DFT results

## gas-phase reaction Nb(SiH3)Cl4 → NbCl4 + SiH3
PBE0-D3(BJ) results
Nb-L bond length in the reactant (L = leaving ligand, bound through Si): 2.636 Å
total Mayer-Wiberg bond order to the leaving ligand: 0.87
relaxed force constant of the cleaved bond, before cleavage: 126 N/m
net Bader charge on the leaving group in the reactant: 0.07 e
electronic dissociation energy to frozen fragments: 188 kJ/mol